Relaxed structures from a DFT study of the etch step (*N)2(*NH)Si(OH) + HF(g) + HF(g) → (*N)(*NH)SiF(OH) + *NH + HF(g) (HF breaking the Si-N back bond (to *N), with a second HF as the proton's relay) on β-Si3N4(0001) with 6.0 OH and 6.0 NH per nm²

They can include metastable forms, forms that only their symmetry keeps from distorting, and reference structures, such as a clean host or a free molecule. Many lattices were held, and may come from another functional. Learned potentials proposed many of the starting structures, and made any amorphous part.

A slab (2 F, 38 H, 60 N, 9 O and 45 Si atoms), relaxed in r2SCAN+rVV10 with the first 60 atoms held:
154
Lattice="13.1581 0 0 -6.5791 11.3953 0 0 0 25" pbc="T T F"
H 10.907 0.976 6
H 6.859 1.361 6
H 1.971 1.461 6
H 4.328 4.775 6
H 0.28 5.159 6
H 8.55 5.26 6
H -2.251 8.573 6
H 6.859 8.958 6
H 1.971 9.058 6
H 4.546 1.866 6.36
H -0.657 2.727 6.36
H 9.269 3.005 6.359
H -2.033 5.664 6.36
H 5.922 6.525 6.36
H 2.689 6.803 6.359
H 4.546 9.463 6.36
H -0.657 10.323 6.36
H -3.89 10.602 6.359
N 8.772 0 7.197
Si 10.487 0.212 7.197
Si 7.731 1.379 7.197
Si 1.52 2.207 7.197
N -0.203 2.392 7.197
N 4.609 2.426 7.197
N 8.752 2.779 7.197
N 2.193 3.798 7.197
Si 3.908 4.011 7.197
Si 1.152 5.177 7.197
Si 8.099 6.006 7.197
N -1.97 6.225 7.197
N 6.376 6.191 7.197
N 2.173 6.577 7.197
N -4.386 7.597 7.197
Si -2.672 7.809 7.197
Si 7.731 8.975 7.197
Si 1.52 9.804 7.197
N -0.203 9.989 7.197
N 4.609 10.023 7.197
N -4.406 10.375 7.197
N 4.386 0 8.649
N 10.985 1.02 8.649
N 1.97 1.372 8.649
N 6.783 1.406 8.649
Si 5.059 1.591 8.649
Si -1.152 2.42 8.649
Si 9.251 3.586 8.649
N -2.193 3.799 8.649
N 4.406 4.818 8.649
N 0.203 5.205 8.649
N 8.549 5.171 8.649
Si -1.52 5.389 8.649
Si 5.427 6.218 8.649
Si 2.672 7.384 8.649
N 4.386 7.597 8.649
N -2.173 8.617 8.649
N 1.97 8.969 8.649
N 6.782 9.003 8.649
Si 5.059 9.188 8.649
Si -1.152 10.017 8.649
Si -3.908 11.183 8.649
Si 10.486 0.192 10.09
Si 7.744 1.38 10.089
N -0.215 2.39 10.083
N 4.621 2.416 10.092
N 8.764 2.782 10.09
Si 3.913 3.994 10.091
Si 1.165 5.184 10.09
Si 8.089 6.011 10.096
N -1.964 6.205 10.099
N 6.361 6.192 10.095
N 2.184 6.588 10.097
N -4.38 7.599 10.117
Si -2.661 7.798 10.102
Si 7.745 8.996 10.096
Si 1.495 9.803 10.096
N -0.227 9.991 10.103
N 4.615 10.004 10.098
N -4.406 10.411 10.11
N 2.191 11.385 10.106
Si 1.51 2.187 10.16
N 2.195 3.797 10.178
N 10.977 0.99 11.536
N 6.808 1.411 11.535
Si 5.09 1.58 11.543
Si -1.165 2.384 11.527
N 4.404 4.822 11.531
N 0.213 5.213 11.541
N 8.521 5.159 11.539
N 1.937 8.97 11.547
N 6.791 8.97 11.532
Si 9.241 3.588 11.552
N 10.96 3.781 11.641
Si -1.523 5.366 11.553
Si 5.422 6.227 11.553
Si 2.667 7.411 11.551
N -2.15 8.578 11.556
Si 5.086 9.187 11.56
Si -1.178 10.006 11.569
Si -3.937 11.231 11.596
N 4.381 0.007 11.654
N 1.943 1.42 11.654
N 4.381 7.604 11.662
N -0.167 2.412 12.889
N 4.644 2.478 12.937
N 2.183 6.519 12.944
N -4.429 10.263 12.908
Si 10.476 0.221 13.01
Si 7.732 1.345 13.005
N 8.756 2.722 12.96
Si 3.998 4.034 12.993
Si 1.115 5.199 12.988
Si 8.113 5.986 13.011
N -2.013 6.217 12.975
N 6.409 6.203 12.964
Si -2.693 7.817 13.024
Si 7.731 8.913 12.997
Si 1.533 9.813 13.013
N -0.17 10.012 12.972
N 4.587 10.047 12.968
N 8.774 7.554 13.138
N 2.199 11.388 13.127
Si 1.471 2.102 13.322
N 2.23 3.822 13.376
H 4.1 1.85 13.553
H 9.528 2.631 13.623
H -0.618 2.913 13.648
H -2.542 5.6 13.598
H 2.932 6.451 13.634
H 6.122 6.93 13.624
H 4.132 9.427 13.639
H -0.476 10.722 13.64
H -3.928 10.502 13.755
O 2.65 1.156 14.097
H -0.673 5.773 14.096
H 6.016 1.934 14.22
H 8.441 4.194 14.227
H -1.305 8.981 14.248
O 10.888 1.084 14.336
O 6.753 1.304 14.31
O 4.399 4.886 14.319
O 8.628 5.145 14.312
O 0.126 5.22 14.294
H 5.313 5.217 14.27
H 1.835 8.06 14.325
O -2.206 8.63 14.345
O 6.753 8.855 14.308
O 2.073 8.997 14.322
H 6.055 9.527 14.266
H 2.264 3.941 14.411
H 11.829 1.257 14.471
H 2.477 1.188 15.046
F 0.898 2.358 14.96
H 1.055 5.096 15.685
F 1.918 5.005 16.065

A slab (2 F, 38 H, 60 N, 9 O and 45 Si atoms), relaxed in r2SCAN+rVV10 with the first 60 atoms held:
154
Lattice="13.1581 0 0 -6.5791 11.3953 0 0 0 25" pbc="T T F"
H 10.907 0.976 6
H 6.859 1.361 6
H 1.971 1.461 6
H 4.328 4.775 6
H 0.28 5.159 6
H 8.55 5.26 6
H -2.251 8.573 6
H 6.859 8.958 6
H 1.971 9.058 6
H 4.546 1.866 6.36
H -0.657 2.727 6.36
H 9.269 3.005 6.359
H -2.033 5.664 6.36
H 5.922 6.525 6.36
H 2.689 6.803 6.359
H 4.546 9.463 6.36
H -0.657 10.323 6.36
H -3.89 10.602 6.359
N 8.772 0 7.197
Si 10.487 0.212 7.197
Si 7.731 1.379 7.197
Si 1.52 2.207 7.197
N -0.203 2.392 7.197
N 4.609 2.426 7.197
N 8.752 2.779 7.197
N 2.193 3.798 7.197
Si 3.908 4.011 7.197
Si 1.152 5.177 7.197
Si 8.099 6.006 7.197
N -1.97 6.225 7.197
N 6.376 6.191 7.197
N 2.173 6.577 7.197
N -4.386 7.597 7.197
Si -2.672 7.809 7.197
Si 7.731 8.975 7.197
Si 1.52 9.804 7.197
N -0.203 9.989 7.197
N 4.609 10.023 7.197
N -4.406 10.375 7.197
N 4.386 0 8.649
N 10.985 1.02 8.649
N 1.97 1.372 8.649
N 6.783 1.406 8.649
Si 5.059 1.591 8.649
Si -1.152 2.42 8.649
Si 9.251 3.586 8.649
N -2.193 3.799 8.649
N 4.406 4.818 8.649
N 0.203 5.205 8.649
N 8.549 5.171 8.649
Si -1.52 5.389 8.649
Si 5.427 6.218 8.649
Si 2.672 7.384 8.649
N 4.386 7.597 8.649
N -2.173 8.617 8.649
N 1.97 8.969 8.649
N 6.782 9.003 8.649
Si 5.059 9.188 8.649
Si -1.152 10.017 8.649
Si -3.908 11.183 8.649
N 8.77 -0.001 10.114
Si 10.489 0.199 10.099
Si 7.743 1.393 10.096
Si 1.506 2.209 10.092
N -0.217 2.391 10.095
N 4.618 2.411 10.099
N 8.766 2.793 10.1
N 2.196 3.798 10.139
Si 3.917 3.997 10.096
Si 1.16 5.187 10.101
Si 8.085 6.006 10.101
N -1.959 6.211 10.101
N 6.357 6.194 10.099
N 2.185 6.587 10.1
N 8.769 7.596 10.114
Si -2.669 7.798 10.097
Si 7.739 8.987 10.098
Si 1.504 9.807 10.096
N -0.221 9.993 10.098
N 4.611 10.006 10.1
N -4.397 10.391 10.098
N 10.989 0.996 11.549
N 1.969 1.383 11.537
N 6.803 1.429 11.545
N 4.413 4.8 11.548
N -2.194 8.616 11.537
N 1.944 8.97 11.545
N 6.797 9.031 11.547
Si 5.087 1.585 11.558
Si -1.166 2.402 11.556
Si 9.248 3.608 11.567
N 0.225 5.199 11.557
N 8.523 5.175 11.55
Si -1.505 5.388 11.569
Si 5.422 6.213 11.565
Si 2.665 7.403 11.561
Si 5.078 9.191 11.566
Si -1.166 9.998 11.561
Si -3.904 11.196 11.559
N 4.392 0.003 11.662
N -2.189 3.795 11.652
N 4.385 7.601 11.667
N -0.146 2.401 12.929
N -1.997 6.282 12.923
Si 10.474 0.231 13.023
Si 7.737 1.358 13.011
Si 1.536 2.194 12.996
N 4.575 2.447 12.961
N 8.754 2.736 12.967
Si 3.92 4.024 13.011
Si 1.133 5.163 13.019
Si 8.134 6.016 13.026
N 6.42 6.221 12.966
N 2.183 6.516 12.963
Si -2.691 7.822 13.008
Si 7.729 8.96 13.015
Si 1.536 9.816 13.008
N -0.166 10.007 12.962
N 4.577 10.051 12.979
N -4.404 10.341 12.971
N -4.39 7.607 13.134
N 2.194 11.393 13.12
N 2.207 3.791 13.254
H 4.123 1.821 13.63
H 9.512 2.667 13.649
H 2.956 6.437 13.624
H 6.12 6.939 13.628
H 4.1 9.431 13.636
H -3.625 10.228 13.623
H -0.48 10.705 13.638
H -0.539 2.922 13.709
H -1.938 5.77 13.797
H 1.88 0.421 14.231
H 5.282 5.215 14.249
H 6.013 9.558 14.233
O 10.84 1.099 14.35
O 6.759 1.306 14.319
O 2.066 1.375 14.308
H 6.051 1.967 14.277
H 8.42 4.247 14.284
O 4.367 4.886 14.322
O 0.105 5.174 14.291
O 8.604 5.197 14.348
H 1.849 8.042 14.254
O -2.25 8.692 14.319
O 6.747 8.925 14.318
H -1.316 8.953 14.285
O 2.068 8.986 14.311
H 11.749 1.269 14.626
H 2.18 3.721 14.992
H 0.466 4.891 15.141
F -0.302 2.387 15.921
F 1.893 3.756 15.922
H 0.592 2.667 16.024

A slab (2 F, 38 H, 60 N, 9 O and 45 Si atoms), relaxed in r2SCAN+rVV10 with the first 60 atoms held:
154
Lattice="13.1581 0 0 -6.5791 11.3953 0 0 0 25" pbc="T T F"
H 10.907 0.976 6
H 6.859 1.361 6
H 1.971 1.461 6
H 4.328 4.775 6
H 0.28 5.159 6
H 8.55 5.26 6
H -2.251 8.573 6
H 6.859 8.958 6
H 1.971 9.058 6
H 4.546 1.866 6.36
H -0.657 2.727 6.36
H 9.269 3.005 6.359
H -2.033 5.664 6.36
H 5.922 6.525 6.36
H 2.689 6.803 6.359
H 4.546 9.463 6.36
H -0.657 10.323 6.36
H -3.89 10.602 6.359
N 8.772 0 7.197
Si 10.487 0.212 7.197
Si 7.731 1.379 7.197
Si 1.52 2.207 7.197
N -0.203 2.392 7.197
N 4.609 2.426 7.197
N 8.752 2.779 7.197
N 2.193 3.798 7.197
Si 3.908 4.011 7.197
Si 1.152 5.177 7.197
Si 8.099 6.006 7.197
N -1.97 6.225 7.197
N 6.376 6.191 7.197
N 2.173 6.577 7.197
N -4.386 7.597 7.197
Si -2.672 7.809 7.197
Si 7.731 8.975 7.197
Si 1.52 9.804 7.197
N -0.203 9.989 7.197
N 4.609 10.023 7.197
N -4.406 10.375 7.197
N 4.386 0 8.649
N 10.985 1.02 8.649
N 1.97 1.372 8.649
N 6.783 1.406 8.649
Si 5.059 1.591 8.649
Si -1.152 2.42 8.649
Si 9.251 3.586 8.649
N -2.193 3.799 8.649
N 4.406 4.818 8.649
N 0.203 5.205 8.649
N 8.549 5.171 8.649
Si -1.52 5.389 8.649
Si 5.427 6.218 8.649
Si 2.672 7.384 8.649
N 4.386 7.597 8.649
N -2.173 8.617 8.649
N 1.97 8.969 8.649
N 6.782 9.003 8.649
Si 5.059 9.188 8.649
Si -1.152 10.017 8.649
Si -3.908 11.183 8.649
N 8.772 -0.001 10.118
Si 10.493 0.196 10.097
Si 7.74 1.389 10.097
Si 1.51 2.211 10.1
N -0.218 2.397 10.1
N 4.615 2.413 10.097
N 8.768 2.788 10.097
N 2.192 3.804 10.123
Si 3.915 3.999 10.098
Si 1.162 5.193 10.091
Si 8.086 6.007 10.097
N -1.968 6.206 10.099
N 6.359 6.188 10.099
N 2.185 6.592 10.1
N -4.382 7.595 10.113
Si -2.664 7.799 10.101
Si 7.74 8.982 10.096
Si 1.5 9.807 10.097
N -0.224 9.996 10.101
N 4.616 10.005 10.1
N -4.397 10.389 10.101
N 10.995 0.993 11.546
N 6.799 1.431 11.547
N 4.411 4.797 11.549
N 0.213 5.232 11.543
N 8.528 5.17 11.545
N 1.941 8.975 11.548
N 6.797 8.979 11.538
N 1.963 1.393 11.553
Si 5.078 1.589 11.559
Si -1.161 2.398 11.562
Si 9.244 3.599 11.561
Si -1.513 5.384 11.559
Si 5.417 6.204 11.563
Si 2.669 7.413 11.558
N -2.157 8.589 11.554
Si 5.087 9.18 11.561
Si -1.171 10.007 11.568
Si -3.921 11.199 11.57
N 4.383 0.007 11.655
N -2.191 3.793 11.664
N 4.386 7.596 11.661
N -4.452 10.33 12.928
Si 10.471 0.216 13.012
Si 7.73 1.358 13.014
Si 1.547 2.209 13.018
N -0.156 2.415 12.965
N 4.571 2.455 12.964
N 8.759 2.731 12.968
Si 3.894 4.027 13.017
Si 1.167 5.168 12.975
Si 8.117 6.009 13.013
N -2.002 6.235 12.984
N 6.412 6.204 12.971
N 2.182 6.54 12.964
Si -2.687 7.832 13.031
Si 7.734 8.948 13.009
Si 1.535 9.818 13.015
N -0.167 10.021 12.968
N 4.575 10.042 12.961
N 8.774 0.002 13.135
N 8.777 7.584 13.131
N 2.187 3.812 13.16
H 4.124 1.82 13.626
H 9.53 2.636 13.631
H -0.494 3.098 13.641
H -2.535 5.619 13.605
H 2.959 6.438 13.621
H 6.116 6.927 13.631
H 4.137 9.421 13.642
H -0.483 10.717 13.644
H -4.081 10.676 13.807
H -0.637 5.774 14.106
H 8.456 4.229 14.245
O 10.926 1.086 14.318
O 2.088 1.345 14.291
O 6.757 1.316 14.322
H 11.862 1.339 14.275
H 6.041 1.97 14.277
O 4.333 4.906 14.319
O 0.145 5.189 14.286
H 5.255 5.212 14.262
O 8.655 5.178 14.312
H 1.872 8.046 14.262
O 6.764 8.883 14.322
H -1.297 8.975 14.278
O 2.066 8.995 14.32
H 6.077 9.567 14.306
O -2.205 8.643 14.352
H 2.257 1.86 15.109
H 0.767 5.036 15.64
F 2.684 2.844 16.374
H 2.177 3.657 16.428
F 1.264 4.88 16.468

A slab (1 F, 37 H, 60 N, 9 O and 45 Si atoms), relaxed in r2SCAN+rVV10 with the first 60 atoms held:
152
Lattice="13.1581 0 0 -6.5791 11.3953 0 0 0 25" pbc="T T F"
H 10.907 0.976 6
H 6.859 1.361 6
H 1.971 1.461 6
H 4.328 4.775 6
H 0.28 5.159 6
H 8.55 5.26 6
H -2.251 8.573 6
H 6.859 8.958 6
H 1.971 9.058 6
H 4.546 1.866 6.36
H -0.657 2.727 6.36
H 9.269 3.005 6.359
H -2.033 5.664 6.36
H 5.922 6.525 6.36
H 2.689 6.803 6.359
H 4.546 9.463 6.36
H -0.657 10.323 6.36
H -3.89 10.602 6.359
N 8.772 0 7.197
Si 10.487 0.212 7.197
Si 7.731 1.379 7.197
Si 1.52 2.207 7.197
N -0.203 2.392 7.197
N 4.609 2.426 7.197
N 8.752 2.779 7.197
N 2.193 3.798 7.197
Si 3.908 4.011 7.197
Si 1.152 5.177 7.197
Si 8.099 6.006 7.197
N -1.97 6.225 7.197
N 6.376 6.191 7.197
N 2.173 6.577 7.197
N -4.386 7.597 7.197
Si -2.672 7.809 7.197
Si 7.731 8.975 7.197
Si 1.52 9.804 7.197
N -0.203 9.989 7.197
N 4.609 10.023 7.197
N -4.406 10.375 7.197
N 4.386 0 8.649
N 10.985 1.02 8.649
N 1.97 1.372 8.649
N 6.783 1.406 8.649
Si 5.059 1.591 8.649
Si -1.152 2.42 8.649
Si 9.251 3.586 8.649
N -2.193 3.799 8.649
N 4.406 4.818 8.649
N 0.203 5.205 8.649
N 8.549 5.171 8.649
Si -1.52 5.389 8.649
Si 5.427 6.218 8.649
Si 2.672 7.384 8.649
N 4.386 7.597 8.649
N -2.173 8.617 8.649
N 1.97 8.969 8.649
N 6.782 9.003 8.649
Si 5.059 9.188 8.649
Si -1.152 10.017 8.649
Si -3.908 11.183 8.649
N 8.777 0.009 10.129
Si 10.5 0.211 10.11
Si 7.74 1.399 10.097
Si 1.508 2.21 10.082
N -0.213 2.391 10.113
N 4.631 2.419 10.096
N 8.769 2.792 10.099
N 2.194 3.797 10.146
Si 3.914 3.998 10.104
Si 1.159 5.187 10.11
Si 8.079 5.994 10.104
N -1.964 6.209 10.099
N 6.35 6.175 10.105
N 2.185 6.59 10.097
N 8.764 7.582 10.115
Si -2.674 7.793 10.093
Si 7.739 8.972 10.093
Si 1.51 9.814 10.094
N -0.215 9.988 10.097
N 4.616 10.014 10.1
N -4.385 10.358 10.082
N 2.046 1.324 11.424
N 6.796 1.44 11.55
Si 2.679 7.415 11.544
N -2.203 8.614 11.535
N 1.953 8.98 11.541
N 6.802 9.034 11.546
Si -3.874 11.152 11.53
N 11.005 1.003 11.582
Si 5.075 1.584 11.556
Si -1.115 2.409 11.604
Si 9.264 3.606 11.56
N -2.176 3.788 11.641
N 4.376 4.794 11.574
N 0.224 5.223 11.569
N 8.525 5.167 11.553
Si -1.506 5.386 11.567
Si 5.408 6.193 11.571
N 4.396 7.601 11.648
Si 5.086 9.186 11.556
Si -1.158 9.982 11.559
N -2.164 11.38 11.664
H 2.485 1.959 12.08
N 4.487 2.429 12.946
N -2.022 6.274 12.915
Si 10.447 0.202 13.004
Si 7.722 1.364 13.009
N 8.76 2.729 12.96
Si 3.842 4.02 13.048
Si 1.121 5.25 13.048
Si 8.132 6.014 13.025
N 6.417 6.213 12.965
N 2.205 6.563 12.951
Si -2.699 7.816 13.007
Si 7.728 8.967 13.016
Si 1.528 9.799 13.011
N -0.168 9.979 12.967
N 4.555 10.031 12.969
N -4.394 10.343 12.968
N -0.232 2.38 13.084
N 8.759 7.608 13.137
N 2.171 11.386 13.145
N 2.13 3.858 13.313
H 4.012 1.793 13.591
H 9.517 2.685 13.64
H 2.973 6.468 13.616
H 6.113 6.926 13.63
H 4.086 9.393 13.614
H -3.621 10.224 13.627
H -0.494 10.672 13.642
H -0.955 2.214 13.792
H -1.869 5.798 13.798
H 1.891 0.434 13.923
Si 1.199 2.578 13.977
H 5.995 1.955 14.24
H 5.302 5.18 14.195
H 6.017 9.588 14.223
O 10.907 1.061 14.345
O 2.119 1.299 14.34
O 6.74 1.334 14.314
H 8.386 4.241 14.265
O 4.388 4.869 14.331
O 8.588 5.185 14.349
O 0.135 5.427 14.339
H 1.862 8.046 14.28
O -2.252 8.675 14.323
H -1.314 8.916 14.299
O 6.739 8.942 14.314
O 2.069 8.994 14.327
H 10.424 0.837 15.147
H 0.278 4.81 15.07
F 0.665 3.049 15.429

A slab (2 F, 38 H, 60 N, 9 O and 45 Si atoms), relaxed in r2SCAN+rVV10 with the first 60 atoms held:
154
Lattice="13.1581 0 0 -6.5791 11.3953 0 0 0 25" pbc="T T F"
H 10.907 0.976 6
H 6.859 1.361 6
H 1.971 1.461 6
H 4.328 4.775 6
H 0.28 5.159 6
H 8.55 5.26 6
H -2.251 8.573 6
H 6.859 8.958 6
H 1.971 9.058 6
H 4.546 1.866 6.36
H -0.657 2.727 6.36
H 9.269 3.005 6.359
H -2.033 5.664 6.36
H 5.922 6.525 6.36
H 2.689 6.803 6.359
H 4.546 9.463 6.36
H -0.657 10.323 6.36
H -3.89 10.602 6.359
N 8.772 0 7.197
Si 10.487 0.212 7.197
Si 7.731 1.379 7.197
Si 1.52 2.207 7.197
N -0.203 2.392 7.197
N 4.609 2.426 7.197
N 8.752 2.779 7.197
N 2.193 3.798 7.197
Si 3.908 4.011 7.197
Si 1.152 5.177 7.197
Si 8.099 6.006 7.197
N -1.97 6.225 7.197
N 6.376 6.191 7.197
N 2.173 6.577 7.197
N -4.386 7.597 7.197
Si -2.672 7.809 7.197
Si 7.731 8.975 7.197
Si 1.52 9.804 7.197
N -0.203 9.989 7.197
N 4.609 10.023 7.197
N -4.406 10.375 7.197
N 4.386 0 8.649
N 10.985 1.02 8.649
N 1.97 1.372 8.649
N 6.783 1.406 8.649
Si 5.059 1.591 8.649
Si -1.152 2.42 8.649
Si 9.251 3.586 8.649
N -2.193 3.799 8.649
N 4.406 4.818 8.649
N 0.203 5.205 8.649
N 8.549 5.171 8.649
Si -1.52 5.389 8.649
Si 5.427 6.218 8.649
Si 2.672 7.384 8.649
N 4.386 7.597 8.649
N -2.173 8.617 8.649
N 1.97 8.969 8.649
N 6.782 9.003 8.649
Si 5.059 9.188 8.649
Si -1.152 10.017 8.649
Si -3.908 11.183 8.649
N 8.771 0 10.115
Si 10.491 0.198 10.099
Si 7.74 1.39 10.097
Si 1.51 2.212 10.097
N -0.217 2.392 10.1
N 4.615 2.413 10.097
N 8.768 2.788 10.097
N 2.193 3.804 10.135
Si 3.915 3.998 10.095
Si 1.16 5.194 10.095
Si 8.085 6.006 10.099
N -1.965 6.205 10.099
N 6.357 6.189 10.1
N 2.185 6.592 10.099
N -4.384 7.594 10.113
Si -2.664 7.795 10.101
Si 7.739 8.982 10.096
Si 1.501 9.808 10.097
N -0.223 9.995 10.101
N 4.614 10.006 10.1
N -4.402 10.392 10.099
N 1.981 1.4 11.549
N 6.798 1.43 11.546
N 4.407 4.8 11.546
N 0.216 5.223 11.543
N 8.521 5.166 11.546
N 1.942 8.976 11.546
N 6.792 8.983 11.536
N 10.993 0.995 11.55
Si 5.078 1.584 11.558
Si -1.16 2.399 11.565
Si 9.245 3.599 11.563
Si -1.511 5.384 11.563
Si 5.415 6.21 11.563
Si 2.663 7.41 11.56
N -2.163 8.59 11.55
Si 5.082 9.184 11.563
Si -1.17 10.001 11.568
Si -3.917 11.195 11.565
N 4.385 0.002 11.656
N 10.967 3.792 11.664
N 4.382 7.598 11.665
N -4.441 10.314 12.917
Si 10.474 0.224 13.019
Si 7.731 1.355 13.012
Si 1.541 2.2 13.01
N -0.15 2.408 12.958
N 4.562 2.451 12.958
N 8.754 2.731 12.968
Si 3.904 4.029 13.01
Si 1.132 5.177 13.007
Si 8.115 6.004 13.016
N -2.018 6.244 12.965
N 6.407 6.203 12.974
N 2.171 6.535 12.96
Si -2.698 7.83 13.024
Si 7.729 8.944 13.006
Si 1.536 9.817 13.013
N -0.166 10.012 12.967
N 4.58 10.048 12.97
N 8.774 0 13.126
N 8.766 7.582 13.132
N 2.19 3.814 13.236
H 4.14 1.827 13.646
H 9.522 2.64 13.635
H -2.491 5.625 13.626
H 2.934 6.457 13.633
H 6.117 6.932 13.629
H 4.128 9.427 13.643
H -0.486 10.702 13.649
H -0.498 3.045 13.674
H -3.997 10.599 13.783
H 5.271 5.215 14.244
H -0.593 5.764 14.218
O 10.872 1.091 14.342
O 2.116 1.329 14.272
O 6.757 1.31 14.322
H 6.057 1.979 14.291
H 8.449 4.225 14.252
O 4.356 4.889 14.321
O 0.154 5.144 14.312
O 8.64 5.175 14.319
H 1.849 8.054 14.284
O -2.228 8.653 14.346
O 6.757 8.895 14.318
H -1.31 8.958 14.29
O 2.069 8.998 14.321
H 6.054 9.562 14.274
H 11.802 1.319 14.466
H 1.562 1.347 15.067
H 2.198 3.875 15.054
F 0.15 2.218 16.005
F 2.077 3.795 16.006
H 0.765 2.936 16.144

A slab (2 F, 38 H, 60 N, 9 O and 45 Si atoms), relaxed in r2SCAN+rVV10 with the first 60 atoms held:
154
Lattice="13.1581 0 0 -6.5791 11.3953 0 0 0 25" pbc="T T F"
H 10.907 0.976 6
H 6.859 1.361 6
H 1.971 1.461 6
H 4.328 4.775 6
H 0.28 5.159 6
H 8.55 5.26 6
H -2.251 8.573 6
H 6.859 8.958 6
H 1.971 9.058 6
H 4.546 1.866 6.36
H -0.657 2.727 6.36
H 9.269 3.005 6.359
H -2.033 5.664 6.36
H 5.922 6.525 6.36
H 2.689 6.803 6.359
H 4.546 9.463 6.36
H -0.657 10.323 6.36
H -3.89 10.602 6.359
N 8.772 0 7.197
Si 10.487 0.212 7.197
Si 7.731 1.379 7.197
Si 1.52 2.207 7.197
N -0.203 2.392 7.197
N 4.609 2.426 7.197
N 8.752 2.779 7.197
N 2.193 3.798 7.197
Si 3.908 4.011 7.197
Si 1.152 5.177 7.197
Si 8.099 6.006 7.197
N -1.97 6.225 7.197
N 6.376 6.191 7.197
N 2.173 6.577 7.197
N -4.386 7.597 7.197
Si -2.672 7.809 7.197
Si 7.731 8.975 7.197
Si 1.52 9.804 7.197
N -0.203 9.989 7.197
N 4.609 10.023 7.197
N -4.406 10.375 7.197
N 4.386 0 8.649
N 10.985 1.02 8.649
N 1.97 1.372 8.649
N 6.783 1.406 8.649
Si 5.059 1.591 8.649
Si -1.152 2.42 8.649
Si 9.251 3.586 8.649
N -2.193 3.799 8.649
N 4.406 4.818 8.649
N 0.203 5.205 8.649
N 8.549 5.171 8.649
Si -1.52 5.389 8.649
Si 5.427 6.218 8.649
Si 2.672 7.384 8.649
N 4.386 7.597 8.649
N -2.173 8.617 8.649
N 1.97 8.969 8.649
N 6.782 9.003 8.649
Si 5.059 9.188 8.649
Si -1.152 10.017 8.649
Si -3.908 11.183 8.649
N 8.77 0 10.11
Si 10.49 0.2 10.104
Si 7.741 1.39 10.097
Si 1.508 2.213 10.091
N -0.214 2.396 10.094
N 4.621 2.414 10.1
N 8.762 2.79 10.096
Si 3.919 3.996 10.099
Si 1.16 5.199 10.096
Si 8.084 6.004 10.1
N -1.964 6.207 10.097
N 6.353 6.184 10.102
N 2.188 6.592 10.098
N -4.383 7.591 10.112
Si -2.664 7.796 10.1
Si 7.739 8.978 10.096
Si 1.503 9.81 10.095
N -0.221 9.991 10.1
N 4.616 10.008 10.101
N -4.397 10.386 10.095
N 2.194 3.808 10.167
N 10.985 1.001 11.55
N 2.01 1.4 11.525
N 0.211 5.224 11.541
N 8.513 5.165 11.548
N 1.95 8.978 11.543
N 6.794 8.978 11.535
N 6.803 1.432 11.551
Si 5.085 1.577 11.558
Si -1.171 2.402 11.553
Si 9.238 3.597 11.563
N 10.958 3.793 11.646
N 4.402 4.801 11.559
Si -1.523 5.379 11.561
Si 5.417 6.22 11.569
Si 2.671 7.417 11.554
N -2.161 8.589 11.55
Si 5.086 9.196 11.57
Si -1.159 9.994 11.571
Si -3.902 11.184 11.558
N 4.385 7.605 11.667
N -2.183 11.392 11.655
N -0.133 2.426 12.898
N 2.183 6.519 12.936
N -4.436 10.312 12.909
Si 10.504 0.244 13.049
Si 7.744 1.352 13.016
Si 1.514 2.113 12.995
N 4.551 2.443 12.957
N 8.757 2.736 12.975
Si 3.953 4.031 13.027
Si 1.088 5.221 13.014
Si 8.113 6.005 13.019
N -2.028 6.24 12.959
N 6.403 6.205 12.981
Si -2.7 7.829 13.024
Si 7.732 8.946 13.005
Si 1.555 9.825 13.011
N -0.15 10.007 12.967
N 4.599 10.062 12.976
N 8.793 0.004 13.118
N 8.765 7.581 13.126
N 2.183 3.806 13.343
H 9.532 2.639 13.635
H -2.493 5.62 13.626
H 2.912 6.484 13.647
H 6.117 6.94 13.633
H 4.145 1.82 13.657
H 4.176 9.44 13.666
H -0.476 10.689 13.653
H -0.554 2.72 13.774
H -4.041 10.641 13.783
H -0.616 5.814 14.219
O 10.891 1.138 14.336
O 2.067 1.29 14.265
O 6.771 1.29 14.327
H 6.092 1.976 14.347
H 8.463 4.224 14.251
O 0.154 5.227 14.328
H 5.271 5.225 14.295
O 8.637 5.178 14.321
O -2.224 8.644 14.345
H -1.306 8.947 14.296
O 6.774 8.889 14.326
O 2.09 9.01 14.323
H 6.118 9.6 14.349
H 2.102 3.751 14.403
O 4.363 4.875 14.351
H 1.802 8.089 14.361
H 11.758 1.218 14.815
H 1.334 1.237 14.956
F -0.019 1.651 15.607
H 0.789 2.741 15.945
F 1.507 3.436 15.992
